Cu2 Zr1 (I4/mmm) was studied in DFT-r2SCAN, where its unscreened plasma energy of free electrons equals 2.68 eV, its least unscreened plasma energy over polarisations equals 1.78 eV, its lowest plasmon equals 13.34 eV, its plasmonic quality −ε1/ε2 at 633 nm equals 0.07, its sunlight absorbed by an opaque piece equals 45 % and its daylight through a 10 nm film equals 22 %.
Ni2 Pt3 (P-1) was studied in DFT-r2SCAN, where its elastic constant (C24) equals 1.9 GPa, its elastic constant (C25) equals 4.0 GPa, its elastic constant (C26) equals 24.5 GPa, its elastic constant (C34) equals 15.8 GPa, its elastic constant (C35) equals 12.7 GPa and its elastic constant (C36) equals -20.9 GPa.
Within r2SCAN+rVV10 shifted to the HSE06 gap, AlGeS (R-3m) is found to have a refractive index at 589 nm (across c) of 3.05 and a refractive index at 589 nm (along c) of 3.07.
F6 K1 Rb2 V1 (P-1) was studied in r2SCAN+U, where its nearest neighbours (V–F) equals 1.94 Å, its nearest neighbours (K–F) equals 2.53 Å and its nearest neighbours (Rb–F) equals 2.87 Å.
Within DFT-r2SCAN, Ag1 Ca1 Mg1 (C2/m) is found to have a colour CIELAB (L*) of 92, a colour CIELAB (a*) of -1, a colour CIELAB (b*) of 3 and a colour CIELAB (C*) of 4.
Lu1 Se2 Tl1 (R-3m) was studied in r2SCAN+rVV10, where its electron density of states mass equals 2.3 m_e, its effective density of conduction states at 300 K equals 8.6e+19 per cm³, its distance to the next conduction band equals 0.25 eV, its hole mass equals 0.27 m_e, its hole density of states mass equals 0.31 m_e and its effective density of valence states at 300 K equals 4.4e+18 per cm³.
Within DFT-r2SCAN, As1 Cu5 Pd6 (Immm) is found to have a nearest neighbours (Pd–As) of 2.52 Å and a nearest neighbours (Pd–Cu) of 2.52 Å.
Within DFT-r2SCAN, Cu1 Mn1 Na1 Se3 (P2_1/m) is found to have a site moments (Cu) of -0.07 μB and a site moments (Mn) of 3.60 μB.